DFT results

HSE06, with r2SCAN's spin-orbit correction predicts that CaGeTe$_{2}$ (space group R$\bar{3}$m) (light: 638, lifetime: 1, gap: HSE06, bands: semilocal) has a calculated band-gap energy (E$_{g}$) in the PV cell of 1.86 eV.

DFT-r2SCAN gives La$_{3}$RuSi$_{3}$ (space group C2/m) a mean atomic volume of 23.8 A^3/atom.

DFT-r2SCAN predicts that Ca2PN3 (space group Cmce) has a ΔE$_{f}$ of -1.33 eV/atom.

DFT-r2SCAN gives Al$_{4}$SnO$_{7}$ (space group Pmn2$_{1}$) (remark: with spin-orbit coupling) a formation energy with respect to competing phases of 111 meV atom⁻¹.